Computed values

With DFT (PBEsol), we obtain for SnCd$_3$La$_2$ in No. 156 a density of 7.57 g/cm³ and a states at Fermi level of 0.20 per eV per atom.

With DFT (r2SCAN), we obtain for Cr$_2$NiSe$_2$S$_2$ in No. 12 a density of 4.98 g/cm³, an energy above competing phases of 52 meV/atom and a cohesive energy of 3.97 eV/atom.

With DFT (r2SCAN), we obtain for TaYO$_4$ in No. 36 a density of 7.05 g/cm³, an energy above competing phases of 89 meV/atom and a cohesive energy of 7.38 eV/atom. Measurements on TaYO4 (phase not stated) find a density of 7.5 g/cm³ (Nb-activated phosphor).

Calculations on CaLiSiPN$_4$ in No. 82 with r²SCAN+rVV10 yield a density of 3.15 g/cm³, an energy above competing phases of 9 meV/atom and a cohesive energy of 5.21 eV/atom.

Calculations on Na16In2S7 in I4/mmm with r²SCAN+rVV10 yield a density of 2.34 g/cm³, an energy above competing phases of 36 meV/atom, a cohesive energy of 2.87 eV/atom and a states at Fermi level of 0.10 per eV per atom.

With DFT (r2SCAN), we obtain for RbClO$_4$ in No. 141 a density of 3.13 g/cm³, an energy above competing phases of 27 meV/atom and a cohesive energy of 2.97 eV/atom. As measured, RbClO4 (Pnma) has a density of 3.01 g/cm³.

With DFT (r2SCAN), we obtain for PtScP in No. 62 a density of 9.50 g/cm³, an energy above competing phases of -10 meV/atom, a cohesive energy of 5.72 eV/atom and a states at Fermi level of 0.05 per eV per atom.

Calculations on KAcZr2O6 in Cm with DFT (r2SCAN) yield a density of 6.34 g/cm³ and a cohesive energy of 6.76 eV/atom.

With DFT (r2SCAN), we obtain for Th3Si5H in P-62m a density of 7.73 g/cm³, an energy above competing phases of 7 meV/atom, a cohesive energy of 5.48 eV/atom and a states at Fermi level of 0.59 per eV per atom.

With r²SCAN+rVV10, we obtain for BeLiP in No. 129 a density of 2.01 g/cm³, an energy above competing phases of -127 meV/atom and a cohesive energy of 3.68 eV/atom. When it is measured, the density is 1.98 g/cm³ (anti-PbFCl type).

With DFT (r2SCAN), we obtain for GaOF in Pmn21 a density of 5.51 g/cm³, an energy above competing phases of 36 meV/atom and a cohesive energy of 4.56 eV/atom.

With r²SCAN+U, we obtain for Mo$_2$AlLiO$_8$ in No. 148 a density of 2.30 g/cm³ and an energy above competing phases of 67 meV/atom. When Mo2AlLiO8 (P-1) is measured, the density is 3.9 g/cm³ (single crystal).